Formula; Case; Theory; Remark; Quadrupole coupling C_Q of ¹⁷O [MHz]
low-density amorphous InGaZnO₄ (5.53 g/cm³); "O atom (bonded to 1 In, 1 Ga and 2 Zn; 2.71 Å from the defect) at an O vacancy holding one H (charge +1; as H on metal; the missing O was bonded to 1 Ga and 3 Zn; nearest metals Ga at 1.9 Å, Zn at 2.1 Å, Zn at 2.7 Å, Zn at 3.3 Å and Zn at 3.4 Å)"; HSE06 on r2SCAN geometries; "such values missed their lab check; a learned potential made the glass"; 2.78